Computed values

orthorhombic K3O4Pt2 (#63), neutral vacant K site (6-fold site), 36-atom cell, from the pure elements; DFT (PBEsol); formation energy E_f: 2.4 eV